Simulation summary

According to r2SCAN+rVV10, Sc2InCl2F5 in I4/mmm has a total magnetic moment per atom of 0.00 Bohr magnetons per atom.
According to r²SCAN, Th2H2Se in P-3m1 has a total magnetic moment per atom of 0.00 Bohr magnetons per atom.
At the r2SCAN+U level, Ba2GdWO6 in R-3 (remark: the magnetic order is undecided) shows a total magnetic moment per atom of 0.60 Bohr magnetons per atom.
At the r²SCAN level, Sr2Cu2SnSe4 in R-3m shows a total magnetic moment per atom of 0.00 Bohr magnetons per atom.
At the r²SCAN level, KGa2Bi3 in P-42_1m shows a total magnetic moment per atom of 0.00 Bohr magnetons per atom.
According to r²SCAN, Sc2NiAs2 in P6_3mc has a total magnetic moment per atom of 0.00 Bohr magnetons per atom.
According to r2SCAN+rVV10, Cs5Rb3Eu4Cl16 in Pmc2_1 (remark: the magnetic order is undecided) has a total magnetic moment per atom of 1.00 Bohr magnetons per atom.
At the r²SCAN level, Pt2Au7In3 in P4/mmm shows a total magnetic moment per atom of 0.00 Bohr magnetons per atom.
According to r²SCAN, NbPdP8 in C2 has a total magnetic moment per atom of 0.00 Bohr magnetons per atom.
At the r2SCAN+rVV10 level, KNaCu2O4 in P21/m shows a total magnetic moment per atom of 0.00 Bohr magnetons per atom.
At the HSE06 level, PtTiO4 in Imma shows a total magnetic moment per atom of 0.00 Bohr magnetons per atom.
At the r²SCAN level, SrPbGeO4 in P2_12_12_1 shows a total magnetic moment per atom of 0.00 Bohr magnetons per atom.
According to r2SCAN+rVV10, Eu3SnI8 in R-3m (remark: the magnetic order is undecided) has a total magnetic moment per atom of 1.75 Bohr magnetons per atom.
According to PBEsol, CaLu2O4 in Cmcm has a total magnetic moment per atom of 0.00 Bohr magnetons per atom.
At the r²SCAN level, LuAl(BO3)2 in R-3 shows a total magnetic moment per atom of 0.00 Bohr magnetons per atom.
According to r²SCAN, KBC3N3 in P-31m has a total magnetic moment per atom of 0.00 Bohr magnetons per atom.
At the r2SCAN0 level, ordered K0.5Na0.5F in P4/nmm shows a total magnetic moment per atom of 0.00 Bohr magnetons per atom.
At the r²SCAN level, ordered W0.5Mo0.5B in Amm2 shows a total magnetic moment per atom of 0.00 Bohr magnetons per atom.
At the r2SCAN+rVV10 level, KVMoCl6 in P3 shows a total magnetic moment per atom of 0.00 Bohr magnetons per atom.
At the HSEsol level, KScP2S7 in C2 shows a total magnetic moment per atom of 0.00 Bohr magnetons per atom.
At the HSE06 level, Cu2WO4 in Imm2 shows a total magnetic moment per atom of 0.00 Bohr magnetons per atom.
At the r²SCAN level, CsHgBr in P6_3/mmc shows a total magnetic moment per atom of 0.00 Bohr magnetons per atom.
According to PBE, NaNbO3 in P21/c has a total magnetic moment per atom of 0.00 Bohr magnetons per atom.
According to r2SCAN+U, ferric oxide in C2 has a total magnetic moment per atom of 0.29 Bohr magnetons per atom. In experiments on Fe2O3 (γ), the saturation moment per atom is 0.48 μB (0 K).
According to r2SCAN+rVV10, BaFe2AsTe2 in Cmcm has a total magnetic moment per atom of 0.00 Bohr magnetons per atom.
At the r2SCAN+rVV10 level, Cs3IO(IO3)2 in P1 shows a total magnetic moment per atom of 0.00 Bohr magnetons per atom.
At the r²SCAN level, defect chalcopyrite HgAl2Se4 in I-4 shows a total magnetic moment per atom of 0.00 Bohr magnetons per atom.
At the r2SCAN+U+rVV10 level, manganese(II) chloride in Pnnm shows a total magnetic moment per atom of 0.00 Bohr magnetons per atom.
According to PBE, wurtz-stannite AgCd2GaS4 has a total magnetic moment per atom of 0.00 Bohr magnetons per atom.
At the HSEsol level, BaMg5Sb4 in R3m shows a total magnetic moment per atom of 0.00 Bohr magnetons per atom.
According to r²SCAN, KFeTi2Se4 in R-3m has a total magnetic moment per atom of 0.12 Bohr magnetons per atom.
According to HSEsol, Li2AuP in C2/c has a total magnetic moment per atom of 0.00 Bohr magnetons per atom.